Simulation summary

## Ni3TiTe4 in P-43m
r2SCAN meta-GGA results
Te-site field-gradient asymmetry parameter: 0.00

## Sr3Ca4Sn3N2 in Cmmm
r2SCAN meta-GGA results
average partial charge on strontium by Bader partitioning: 1.33 e
average partial charge on calcium by Bader partitioning: 1.35 e
average partial charge on tin by Bader partitioning: -1.77 e
average partial charge on nitrogen by Bader partitioning: -2.04 e

## Nb6PtGa in I4/mmm
r2SCAN meta-GGA results
average partial charge on niobium by Bader partitioning: 0.40 e
average partial charge on platinum by Bader partitioning: -1.74 e
average partial charge on gallium by Bader partitioning: -0.65 e

## YNbO2(SeO3)2 in Cmce
r2SCAN meta-GGA results
avg. Bader vol. (Y): 12.0 Å^3
avg. Bader vol. (Nb): 9.3 Å^3
avg. Bader vol. (Se): 14.6 Å^3
avg. Bader vol. (O): 14.0 Å^3

## C6H9IO4 in P212121
r2SCAN+rVV10 results
avg. Bader vol. (C): 6.5 Å^3
avg. Bader vol. (H): 5.1 Å^3
avg. Bader vol. (O): 14.2 Å^3
avg. Bader vol. (I): 42.7 Å^3

## Bi3BO6 in Pnma
HSE06 hybrid DFT results
calculated electronic band gap: 3.23 eV

## Nb5S2 in I4/mmm
r2SCAN+rVV10 results
interband ε2 at 3 eV: 16
interband ε2 at 5 eV: 13

## Y5Ru2Rh in I4/mcm
r2SCAN meta-GGA results
ħω_p: 1.88 eV
root mean square (RMS) electron velocity on the Fermi surface: 2.48 ×10⁵ m/s
figure of merit ρ0λ: 37.3 ×10⁻¹⁶ Ω m²
lowest plasma frequency ωp: 1.78 eV
ωp,max: 1.92 eV
ρλ product along the best axis: 36.4 ×10⁻¹⁶ Ω m²

## C2H7BaO8P in P21/c
HSE06 hybrid DFT results
calculated electronic band gap: 6.81 eV

## C2H8N10 in P21/c
r2SCAN+rVV10 results
average partial charge on carbon by Bader partitioning: 1.79 e
average partial charge on hydrogen by Bader partitioning: 0.49 e
average partial charge on nitrogen by Bader partitioning: -0.75 e

## Cu4Ag3 in I4/mmm
r2SCAN meta-GGA results
G: 33.2 GPa
elastic modulus: 91.7 GPa
ν: 0.38
ρ_calc: 9.82 g/cm3
bulk modulus −V(∂P/∂V): 128 GPa
universal anisotropy factor AU: 3.9

## Sc2Rh2Ga3Ge in Cm
r2SCAN meta-GGA results
B0: 130 GPa

## BaZn2Al2 in I4/mmm
r2SCAN meta-GGA results
main component Vzz of the EFG tensor at Ba: 2.73 ×10²¹ V/m²
Ba-site field-gradient asymmetry parameter: 0.00
Ba quadrupolar coupling constant CQ (absolute value): 15.6 MHz
highest nuclear quadrupole resonance frequency of barium: 7.78 MHz
main component Vzz of the EFG tensor at Zn: 0.30 ×10²¹ V/m²
Zn-site field-gradient asymmetry parameter: 0.00

## Pb3SnTe4 in Pmn21
r2SCAN+rVV10 results
hole effective mass along [001]: 0.20 m₀
effective hole mass parallel to b: 0.54 m₀
a-axis hole mass mh,a: 1.7 m₀

## Mn3Fe2Cr(PO4)6 in P1
r2SCAN+U results
cell volume per atom: 11.8 Å^3/atom

## La2MgPt3Zn4 in P-4m2
r2SCAN meta-GGA results
cell volume per atom: 19.7 Å^3/atom